DFT results

crystal & symmetry & system & method & remark & defect formation energy [eV] \\
\hline
Ga₆N₂PAs₃ & P1, no. 1 & Oᵢ⁰ defect, 24-atom cell, from the pure elements & DFT-PBEsol & - & -1.66 \\
NaSr2InBr6 & R3 & neutral Br vacancy (site 1 of 2), 30-atom cell, from the pure elements & DFT (LDA) & doubtful: it relaxed to a cell whose proportions differ from the given one's by over 8% & 4.59 \\
CrCo2Ga & P4/mmm & neutral Cr vacancy, 32-atom cell, from the pure elements & DFT-r2SCAN & - & 2.30 \\
Si5C3 & I-42m & neutral C-on-Si antisite (4-fold site), 32-atom cell, C-rich & DFT-HSE06 & doubtful: it includes the strain energy of another functional's geometry & -1.33 \\
Sr₄Zn₃Ge & Pmm2, no. 25 & V(Ge)⁰ defect, 32-atom cell, from the pure elements & SOGGA11 & doubtful: it includes the strain energy of another functional's geometry & 1.87 \\
La2Sn5 & P2/m & neutral La vacancy (10-fold site), 28-atom cell, La-rich & DFT-HSE06 & doubtful: it includes the strain energy of another functional's geometry & 3.92 \\
Cd4SnSe5 & C2/m & neutral Sn-on-Se antisite (site 1 of 3), 30-atom cell, from the pure elements & DFT-PBEsol & - & 1.65 \\
HfZrCS & P-6m2 & neutral C interstitial, 32-atom cell, from the pure elements & optB88-vdW & doubtful: it includes the strain energy of another functional's geometry & 2.98 \\